DFT results

HgZn2Cd2STe4 (P1, no. 1) (P1-type order, 56% pairs of dissimilar atoms) was studied in Stillinger-Weber (force field), where its G_Hill equals 21.91 GPa, its VRH Young's modulus equals 57.85 GPa, its highest zone-center phonon frequency of the computed cell equals 411.9 cm^-1, its ΔE relative to the C2 configuration equals 2.599 meV/atom, its Poisson's ratio from the Hill-averaged bulk and shear moduli equals 0.320 and its longitudinal acoustic velocity (polycrystalline average) equals 3.660 km/s.
Within HSE12s, AgZn5 (P4/mmm) is found to have a lowest optical-branch frequency at the BZ center (negative for an imaginary mode) of 55.54 cm^-1.
Within r²SCAN, Mo15Sn2Se19 (R-3c) (-2% biaxial strain in the (0001) plane) is found to have a lattice parameter a of 9.563 Å, a lattice parameter c of 59.86 Å, a crystallographic density Dx of 6.677 g cm⁻³, an avg. NN distance rNN of 2.569 Å, a distance from selenium to the closest atom in its first coordination shell of 2.523 Å and a largest Se–ligand distance in the first coordination shell of 2.796 Å.
In the lab, Co (fcc, Fm-3m) shows a saturation moment per atom of 1.7 μB (bulk phase value). Within optB88-vdW+SOC, Co (cobalt) (Fm-3m, no. 225) (spin-parallel state) is found to have a total magnetic moment per atom of 1.6 Bohr magnetons per atom.
Within GGA-PBEsol, Cd6STe5 (P3m1, no. 156) is found to have a computed band gap Eg of 0.3 eV.
Within LDA, rock-salt indium phosphide (Fm-3m, no. 225) is found to have a near-Fermi-level density of states (DOS, window half-width ≈ 0.2 eV) of 0.520 states/eV per atom and a ⟨vF⟩ of 7.717 10⁵ m/s.
Within r²SCAN, MnCoPd2Ni8 (P-1) is found to have a largest Pd–ligand distance in the first coordination shell of 2.617 Å.
Within HSE06, Ge5STe4 (R-3m, no. 166) is found to have a computed band gap Eg of 0.4 eV.
C6H16Al2Cl4N2 (P-1, no. 2) (uniaxially strained by +0.5% along [010]) was studied in rVV10, where its V/N equals 11 A^3/atom.
Mg2MnIBr5 (Cm, no. 8) (spins antiparallel between neighbouring (001) planes) was studied in r²SCAN (remark: doubtful: it includes the strain energy of another functional's geometry), where its total energy relative to the ferromagnetically initialized calculation equals -1.70 meV per Mn atom.
RbHg2InTe4 (I222, no. 23) was studied in GGA-PBEsol, where its lowest optical-branch frequency at the BZ center (negative for an imaginary mode) equals 20.26 cm^-1.
Cr8Pt (I4/mmm) (on the lattice of V8Pt) was studied in LDA, where its near-Fermi-level density of states (DOS, window half-width ≈ 0.2 eV) equals 1.229 states/eV per atom.
In experiments on unstrained CdSnP2 (I-42d), the band gap is 1.2 eV. chalcopyrite cadmium tin phosphide (applied [110]–[001] shear of +5.4%) was studied in HSE06, where its computed lowest direct band-gap energy E_dir equals 1.024 eV, its harmonic average of the effective mass of holes over crystal directions equals 0.188 m_e, its elastic strain energy equals 10.30 meV/atom and its shearing stress equals 2.394 GPa.
Ti4MnPd3 (P4/mmm, no. 123) was studied in r²SCAN, where its elastic constant C33 equals 221.6 GPa, its elastic constant C44 equals 67.25 GPa, its Poisson's ratio from the Hill-averaged bulk and shear moduli equals 0.367, its longitudinal acoustic velocity (polycrystalline average) equals 5.494 km/s, its vt (polycrystal) equals 2.522 km/s and its Debye temperature from elastic wave velocities equals 344.2 K.
Within WC, Fe2CoNi (I4/mmm) is found to have a near-Fermi-level density of states (DOS, window half-width ≈ 0.2 eV) of 1.283 states/eV per atom, a ⟨vF⟩ of 2.504 10⁵ m/s, a spin polarization ratio near the Fermi energy of -9.15 %, a largest on-site spin moment of 2.409 μB, a magnetocrystalline anisotropy energy E_MCA (positive favors an easy axis) of 0.052 meV/atom and a magnetocrystalline anisotropy constant K (K > 0 for an easy axis) of 0.781 MJ/m³.
Ti4Fe5Ga (P4/mmm) was studied in r²SCAN, where its lattice parameter a equals 2.933 Å, its lattice parameter c equals 14.48 Å, its crystallographic density Dx equals 7.202 g cm⁻³ and its avg. NN distance rNN equals 2.510 Å.
Within r²SCAN, LaSn (Cmcm, no. 63) (applied [100]–[010] shear of +4.5%) is found to have an avg. NN distance rNN of 3.186 Å, a distance from lanthanum to the closest atom in its first coordination shell of 3.328 Å and a largest La–ligand distance in the first coordination shell of 3.660 Å.
Within r²SCAN, LiHfRh4Zn2 (P4/mmm) is found to have a V/N of 14 A^3/atom.
NaHgTe (C2/m, no. 12) was studied in HSE06 (remark: doubtful: it relaxed to a cell whose proportions differ from the given one's by over 8%), where its computed band gap Eg equals 1.8 eV.
Within LDA, SrPbBi2 (P4/mmm, no. 123) (remark: without LO-TO splitting) is found to have a highest optical phonon frequency at Γ of 127 cm^-1.
Within MACE-MPA-0 (machine-learned potential), Sr3AsClBr2 (P4/mmm) is found to have a V/N of 35 A^3/atom.
NbTi6Mo (P4/mmm, no. 123) (using the NbW6Mo cell parameters) was studied in GGA-PBEsol, where its near-Fermi-level density of states (DOS, window half-width ≈ 0.2 eV) equals 1.935 states/eV per atom.
PbGe3O8 (C2/m, no. 12) (using the SnGe3O8 cell parameters) was studied in GGA-PBEsol, where its electron effective mass equals 0.19 m_e.
Li2C2N2SeS (P1) (P1 order with 56% unlike pairs) was studied in HSE06, where its crystallographic density Dx equals 1.654 g cm⁻³, its avg. NN distance rNN equals 1.494 Å, its lattice parameter a equals 7.407 Å, its b-axis lattice constant equals 8.587 Å and its lattice parameter c equals 8.659 Å.
Ta3Ni (Cmmm, no. 65) (8 GPa) was studied in PBEsol+SOC, where its near-Fermi-level density of states (DOS, window half-width ≈ 0.2 eV) equals 0.954 states/eV per atom and its ⟨vF⟩ equals 3.808 10⁵ m/s.
Within PET-MAD-S 1.6+D3(BJ) (machine-learned potential), AlGaN2 (P3m1, no. 156) (P3m1-type order, 38% pairs of dissimilar atoms) is found to have a formation energy per atom of -1.2 eV/atom.
BaCaRh4In2 (P2/m, no. 10) was studied in PET-OMat-S (machine-learned potential), where its formation energy per atom equals -0.3 eV/atom.
V2MoSe6 (P-6m2, no. 187) was studied in TASK, where its total magnetic moment per atom equals 0.2 Bohr magnetons per atom.
TaNbAl6 (P4/mmm) was studied in PET-OMAD-S (machine-learned potential), where its V/N equals 16 A^3/atom.
Within r²SCAN, Co6Sn5Al (Cmmm, no. 65) (spins antiparallel between neighbouring (001) planes) is found to have a total magnetic moment per atom of 0.0 Bohr magnetons per atom.
SrIn2O4 (strontium indate) (I4/mmm, no. 139) was studied in rev-vdW-DF2, where its harmonic average of the effective mass of holes over crystal directions equals 1.654 m_e, its G_Hill equals 51.53 GPa, its VRH Young's modulus equals 135.0 GPa, its elastic constant C11 equals 204.2 GPa and its elastic constant C12 equals 41.04 GPa.
PdCo3 (P63/mmc, no. 194) (120° magnetic order) was studied in r²SCAN, where its near-Fermi-level density of states (DOS, window half-width ≈ 0.2 eV) equals 1.400 states/eV per atom and its largest on-site spin moment equals 1.762 μB.